Calculated properties

Within PET-MAD (a learned potential, grain ang: 16, relaxed ang: 11), a Σ27(115) grain boundary in Cu with substitutional S at the loose site is found to have a segregation energy per defect of 0.0200 eV, a grain boundary energy of 0.8 J m-2 and an excess free volume of 1.25 Å.
the C-doped Cu Σ17(410) grain boundary (interstitial site 2) was studied in PET-MAD (a learned potential), where its segregation energy per defect equals -0.84 eV and its excess free volume equals 0.426 Å.